Calculated properties

crystal  space group  case  method  computed band gap [eV]  observed
Si2GeSn  Ama2  (100) surface, 12.1 Å film, hydrogen-capped  GGA-PBEsol  0.59  -
CuAg2Co2  -  (001) thin film, about 11 Å thick (on the ordered crystal's own axes), with In for the outermost Ag  HSE  0.00  -
NbTa4Ge3  #140  -  HSE  0.00  -
Sc2Te  -  (100) thin film, about 8 Å thick, with In for the outermost Sc  HSE  0.00  -
L10 IrNb(101)  -  6.9 Å film  HSE  0.00  bulk IrNb (phase not stated): band gap 0 eV (a metal, no gap)
Ni3Si4(001)  #12  9.0 Å film  HSE  0.00  -
TlCdCrCl6  P312  (11-20) surface, 6.5 Å film  HSE  2.96  -
Rh5Pd  P4/mmm  -  HSE  0.00  -